Computed values

At the HSE06 on r2SCAN geometries level, an O atom (neighbours Ga at 1.99 Å (which has 5 O), Ga at 2.15 Å (6 O), In at 2.22 Å (6 O), In at 2.28 Å (5 O); 2.72 Å from the defect) at an O vacancy (charge +1; the missing O was bonded to 3 In and 1 Zn; nearest metals In at 2.1 Å, Zn at 2.2 Å, In at 2.6 Å, In at 3.1 Å and In at 3.3 Å) in amorphous phase of InGaZnO<sub>4</sub> (3 K/ps quench) (remark: not checked against measurements; a learned potential made the glass; it may ionize in a larger cell; this form is never the stable one in HSE06) shows a ¹⁷O Fermi contact term of -64.3 MHz, a smallest-magnitude principal value of the ¹⁷O hyperfine tensor of -58.8 MHz, a ¹⁷O hyperfine tensor eigenvalue of second-largest magnitude of -58.9 MHz and a largest-magnitude principal component of the oxygen-17 hyperfine interaction of -75.2 MHz.